Computed values

Ga-Zn-O in the amorphous phase (Ga:Zn at. ratio 2:1), Zn atom (neighbours O at 1.91, 2.00 and 2.02 Å; nearest metal Ga at 2.70 Å; 3.17 Å from the defect) at an O vacancy holding one H (charge 0; as H on metal; the missing O was bonded to 2 Ga and 1 Zn; nearest metals Ga at 1.8 Å, Zn at 2.0 Å, Ga at 2.4 Å, Ga at 2.6 Å and Zn at 3.2 Å)
functional: HSE06 on r2SCAN geometries
remark: not checked against measurements; a learned potential made the glass; it may ionize in a larger cell; the isotropic part lacks core polarization; this form is never the stable one in HSE06
isotropic value of the ⁶⁷Zn hyperfine A tensor: 161 MHz
smallest-magnitude principal value of the ⁶⁷Zn hyperfine tensor: 150 MHz
intermediate-magnitude ⁶⁷Zn A-tensor principal component: 154 MHz
⁶⁷Zn hyperfine coupling A<sub>zz</sub> (largest-magnitude principal value): 179 MHz